Calculated properties

Formula  System  Theory  Remark  Result
V_O in amorphous Ga-Zn-O (Ga:Zn = 1:2 at. ratio)  28 sampled sites that can trap electrons, Fermi level at the conduction band minimum  DFT-HSE06  a learned potential made the glass; not checked against measurements  fraction of sites with stable charge state +2 21 %
oxygen vacancy (V_O) in amorphous indium aluminum zinc oxide with In:Al:Zn = 3:1:2  24 sampled sites that can trap electrons, Fermi level at the conduction band minimum  DFT-r2SCAN  a learned potential made the glass; not checked against measurements  fraction of sites with stable charge state +2 92 %; fraction of sites with stable charge state 0 8 %